Calculated properties

compound  symmetry  functional  result  lab value
MoNb6Ni  I4/mmm, #139  r2SCAN  absorption cross section per unit volume of a small sphere in water from 400 to 700 nm 11 μm²/μm³; absorption cross section per unit volume of a small sphere in water from 700 to 1350 nm 2.7 μm²/μm³  -
CsScSeTe  R3m, #160  r²SCAN+rVV10 shifted to the HSE06 gap  n(E ⊥ c) at 589 nm 3.29; refractive index along the c axis at 589 nm 2.71  -
La3MgN6P2  P-3m1, #164  r2SCAN  Fermi-level DOS projected onto La 5d orbitals (per eV per La atom) 0.14; Fermi-level DOS projected onto La 4f orbitals (per eV per La atom) 0.027; Fermi-level DOS projected onto P 3p orbitals (per eV per P atom) 0.23; Fermi-level DOS projected onto N 2p orbitals (per eV per N atom) 0.20  -
Al12Cu7Y2  P-3, #147  r2SCAN  bare conduction-electron plasma energy E_p 4.29 eV; minimum Drude plasma frequency over polarization directions 3.48 eV; lowest plasmon energy 15.26 eV; localized surface plasmon resonance quality factor −ε_1/ε_2 at 633 nm 0.36; absorptance averaged over the solar spectrum in the opaque limit 32 %; light transmittance τ_v of a 10 nm layer 15 %  -
C5Sc7  C2/m, #12  r2SCAN  mean imaginary part of the interband dielectric function from 800 to 2500 nm 7.7  -
Ce2MgRb2Se6  C2/m, #12  r²SCAN+rVV10  m_h* (∥ b) 1.8 m_e; effective mass of holes in the a direction 2.2 m_e; hole effective mass perpendicular to the ab plane 15 m_e  -
Br2Cu2O5Te2  P-4, #81  r2SCAN  elastic stiffness C11 44.8 GPa; elastic stiffness C12 12.0 GPa; elastic stiffness C13 23.4 GPa; elastic stiffness C33 120 GPa; elastic stiffness C44 18.9 GPa; elastic stiffness C66 14.8 GPa  -
C7H8Cl3N  P2_1/c, #14  r²SCAN+rVV10  E_hull 182 meV per atom; E_coh 4.49 eV/atom; ρ 1.66 g/cm^3  -
CSn2Ti4  I4/mmm, #139  r2SCAN  elastic shear modulus 58.8 GPa; Young's modulus E 151 GPa; ν 0.29; ρ 6.02 g/cm^3; bulk modulus under hydrostatic loading 119 GPa; Ranganathan–Ostoja-Starzewski anisotropy index 2.1  -
GaSb  R-3m, #166  r²SCAN+rVV10  DOS effective mass m_d* of the conduction band 0.39 m_e; effective density of states in the conduction band at 300 K 6e+18 cm⁻³; energy separation to the next conduction band 0.99 eV; hole effective mass m_p* 0.21 m_e; hole DOS mass m_dh 1.1 m_e; N_v at 300 K 2.7e+19 cm⁻³  GaSb (F-43m): hole mass 0.4 m_e (approximate)
Ba2KPaS5  Immm, #71  r²SCAN+rVV10  E_hull 60 meV per atom; E_coh 5.13 eV/atom; ρ 4.04 g/cm^3; formation enthalpy with spin-orbit coupling -2.068 eV/atom  -
O6Sr2YZr  P2_1/c, #14  r2SCAN  elastic shear modulus 58.7 GPa; Young's modulus E 153 GPa; ν 0.30; ρ 5.06 g/cm^3; bulk modulus under hydrostatic loading 127 GPa; Ranganathan–Ostoja-Starzewski anisotropy index 0.08  -
GdHg2Lu  P4/mmm, #123  r2SCAN  d_NN(Lu–Hg) 3.10 Å; d_NN(Gd–Hg) 3.27 Å  -
BiHfO6Sb  P-31c, #163  r2SCAN  E_hull 78 meV per atom; E_coh 5.34 eV/atom; ρ 8.07 g/cm^3; formation enthalpy with spin-orbit coupling -2.133 eV/atom  -
Al2B28Mg  Cm, #8  r2SCAN  Pugh ratio (K/G) 1.06; v_l 12.8 km s⁻¹; speed of sound (transverse waves) 8.25 km s⁻¹; v_m 9.05 km s⁻¹; Debye temperature 1359 K; glass limit of κ_lat 4.1 W/(m·K)  -
C18H8N2  P21/c  r²SCAN+rVV10  energy separation ΔE to the next valence band 0.00 eV  -
AlCa4P  P2/c, #13  r2SCAN  elastic stiffness C44 12.6 GPa; elastic stiffness C55 15.4 GPa; elastic stiffness C66 16.8 GPa; elastic stiffness C15 1.3 GPa; elastic stiffness C25 3.6 GPa; elastic stiffness C35 7.1 GPa  -
Sc6CrBi2  P-62m  r2SCAN  (ρλ)_max (worst transport axis) 135 ×10⁻¹⁶ Ω m²; current spin polarization 9 %  -
Al5InLa5  P-6m2, #187  r2SCAN  electron occupation of the 5p subshell per indium atom 2.2; normalized first moment of the occupied In 5p projected density of states about E_F -1.06 eV; electron occupation of the 3p subshell per aluminum atom 2.1; normalized first moment of the occupied Al 3p projected density of states about E_F -2.59 eV  -
AuCu2Ni  I-4m2, #119  r2SCAN  DOS at E_F with SOC 0.48 per eV per atom  -
Co3Cr2Zn  P4/mmm, #123  r2SCAN  absorption cross section per unit volume of a small sphere in water from 400 to 700 nm 8.3 μm²/μm³; absorption cross section per unit volume of a small sphere in water from 700 to 1350 nm 3.5 μm²/μm³  -
AlGePSr2  P2_1/m, #11  r²SCAN+rVV10  E_f -0.87 eV/atom  -
F8FrTc  P4/nmm, #129  r2SCAN  E_f -2.22 eV/atom  -
Br6CsMgTi  C2, #5  HSE06  highest Ti on-site moment magnitude within atom-centered spheres 0.87 μB  -
Sc2SbTe  R-3m  r²SCAN+rVV10  Sb quadrupolar coupling magnitude 5.83 MHz; frequency of the uppermost Sb NQR line 1.75 MHz; V_zz at the Te nucleus -0.15 ×10²¹ V/m²; asymmetry parameter of the electric field gradient at Te 0.00  -
In4SnTe7  Pmn2_1, #31  r²SCAN+rVV10 shifted to the HSE06 gap  theoretical onset energy in excess of the band gap E_g 0.24 eV; energy at which direct absorption first reaches 10 per micrometre 2.12 eV; direct contribution to the absorption coefficient at 589 nm 9.1 per μm; ideal PCE at 0.5 μm absorber thickness (direct transitions only) 25.2 %  -
F5SbZn  Cc, #9  r2SCAN  average Bader volume of Zn 9.7 Å³; average Bader volume of Sb 19.1 Å³; average Bader volume of F 15.0 Å³  -
Er3K3NpS8  R-3m, #166  r²SCAN+rVV10  effective mass of holes in the a–b plane 6.3 m_e  -
AsCa4I2Sb  P2/m, #10  r²SCAN+rVV10  As quadrupolar coupling magnitude 25.3 MHz; frequency of the uppermost As NQR line 13.6 MHz  -
Co3CrHf2  R-3m, #166  r2SCAN  average net Bader charge per Hf atom 1.32 e; average net Bader charge per Cr atom -0.01 e; average net Bader charge per Co atom -0.87 e  -
F8Hg2Rh  P-1, #2  r²SCAN shifted to the HSE06 gap  RI at 589 nm (vibration direction 41° from b) 1.77; refractive index at 589 nm at 37° to the c axis 1.91; refractive index at 589 nm in a direction 12° from the a axis 2.06  -
NaO4V2  C2/c, #15  r²SCAN+U  average Bader volume of Na 9.0 Å³; average Bader volume of V 7.3 Å³; average Bader volume of O 14.7 Å³  -